DFT results

V (Im-3m), -1.5% uniaxial strain along [111] by PBEsol+DMFT -> max. long-lived d moment (PM state) 0.345 μB, largest instantaneous d-shell magnetic moment 1.928 μB, quasiparticle mass enhancement 1/Z 1.352
tetragonal V₂Co (I4/mcm, no. 140) by PBEsol+DMFT -> max. long-lived d moment (PM state) 0.246 μB, largest instantaneous d-shell magnetic moment 1.916 μB, quasiparticle mass enhancement 1/Z 1.321
Hf2CrN (Immm) by PBEsol+DMFT -> max. long-lived d moment (PM state) 0.824 μB, largest instantaneous d-shell magnetic moment 2.159 μB, quasiparticle mass enhancement 1/Z 1.563
cubic LiTiRhPb (F4̄3m, no. 216) by PBEsol+DMFT -> max. long-lived d moment (PM state) 0.033 μB, largest instantaneous d-shell magnetic moment 1.641 μB
TiAl5 (C2/m) by PBEsol+DMFT -> max. long-lived d moment (PM state) 0.332 μB, largest instantaneous d-shell magnetic moment 1.702 μB, quasiparticle mass enhancement 1/Z 1.169
hexagonal TiPtSi (P6₃mc, no. 186) by PBEsol+DMFT -> max. long-lived d moment (PM state) 0.106 μB, largest instantaneous d-shell magnetic moment 1.605 μB, quasiparticle mass enhancement 1/Z 1.170
2H-VTe₂ by PBEsol+DMFT -> max. long-lived d moment (PM state) 0.782 μB, largest instantaneous d-shell magnetic moment 2.009 μB, quasiparticle mass enhancement 1/Z 1.812
W4MoC5 (Amm2) by PBEsol+DMFT -> max. long-lived d moment (PM state) 0.047 μB, largest instantaneous d-shell magnetic moment 1.700 μB, quasiparticle mass enhancement 1/Z 1.013
Nb2Se5 (C2/m) by PBEsol+DMFT -> max. long-lived d moment (PM state) 0.083 μB, largest instantaneous d-shell magnetic moment 1.687 μB, quasiparticle mass enhancement 1/Z 1.048
hexagonal W₃TiC₄ (P6̄m2, no. 187) by PBEsol+DMFT -> max. long-lived d moment (PM state) 0.214 μB, largest instantaneous d-shell magnetic moment 1.531 μB, quasiparticle mass enhancement 1/Z 1.121
Pt2Co5NiGe4 (Fmm2) by PBEsol+DMFT -> max. long-lived d moment (PM state) 0.649 μB, largest instantaneous d-shell magnetic moment 1.518 μB, quasiparticle mass enhancement 1/Z 1.771
hexagonal TaRu₃Co₂ (P6̄m2, no. 187) by PBEsol+DMFT -> max. long-lived d moment (PM state) 0.626 μB, largest instantaneous d-shell magnetic moment 1.627 μB, quasiparticle mass enhancement 1/Z 1.662